According to r²SCAN, the (110) facet of orthorhombic Al4 Cu1 Pd1 Sc2 (space group Amm2) (8.8 Å film) has a mean distance to the nearest neighbour of 2.543 Å, a distance between the film's outermost nuclei of 8.358 Å and a shortest distance between two atoms of 2.399 Å.

At the r2SCAN+SOC level, the (100) surface of TaNb2Ge2 (space group P4/mbm) (10.2 Å film) shows a work function of 4.29 eV.

According to HSE06, a neutral Sn vacancy (VSn) in orthorhombic Au2 Ca5 Sn1 (space group Fmmm) (32-atom cell) has a density of states within about 0.4 eV of the Fermi level of 0.513 states/eV per atom.

At the HSE06 level, S substituting for Se (SSe) in tetragonal Cu1 Ga1 Mg2 Se4 (space group I-42m) (1 in 20) shows a substitution energy of -0.23 eV.

According to SevenNet-0 (machine-learned potential), Ti6Al2O (space group P-3m1) (remark: doubtful: the cell is unstable against strain in DFT) has a shear modulus (Hill average) of 39.74 GPa, a Young's modulus (Hill average) of 108.5 GPa, an elastic constant C11 of 187.7 GPa, an elastic constant C12 of 108.1 GPa, an elastic constant C13 of 100.5 GPa and an elastic constant C33 of 211.7 GPa.

According to LDA, the (001) facet of monoclinic potassium dichloroiodate (space group C2/c) (17.3 Å film) has an electron affinity of 4.25 eV.

At the HISS level, the (110) facet of orthorhombic Cs1 Fe2 Se3 (space group Cmcm) (14.8 Å film) shows a largest spin moment on one atom of 3.020 μB.

According to r²SCAN, Sb substituting for Ta (SbTa) in cubic Sn1 Ta3 (space group Pm-3n) (1 in 24) has a substitution energy of 1.01 eV.

According to r²SCAN, the (100) facet of orthorhombic Cr1 F8 Mn2 Sr1 (space group Cmmm) (10.5 Å film) (remark: not the ground state) has a magnetic moment of 1.17 μB per atom.

At the r²SCAN level, a neutral Ru vacancy (VRu) (next to 12 Ru) in hexagonal Co1 Ru3 (space group P-6m2) (36-atom cell) (remark: doubtful) shows a net spin moment of the cell of 15.66 μB.

At the r²SCAN level, orthorhombic Ba6 Hf3 O14 Zr1 (space group Amm2) shows a computed band gap of 3.99 eV.

At the HSE12 level, the (100) facet of tetragonal Al1 In4 N5 (space group I-4m2) (5.1 Å film) (remark: doubtful: the cells may differ in a second way, such as a distortion that only some of them made, so their differences needn't come from the stated change) shows a computed smallest direct gap of 1.577 eV.

At the PET-OMat-S (machine-learned potential) level, triclinic Ir4 Ni3 Pt1 Rh6 (space group P1) shows a formation energy of 0.00 eV per atom.

According to PBEsol, the (100) facet of tetragonal hafnium germanate (space group P4/nbm) (7.6 Å film) has a surface energy of 1.08 J/m².

At the HISS level, a neutral C interstitial in MgAg8Sn2 (space group P-1) (33-atom cell) shows a density of states within about 0.4 eV of the Fermi level of 0.230 states/eV per atom.

According to HSE06, Si substituting for Ge (SiGe) in tetragonal tungsten digermanide (space group I4/mmm) (1 in 18) has a density of states within about 0.4 eV of the Fermi level of 0.144 states/eV per atom.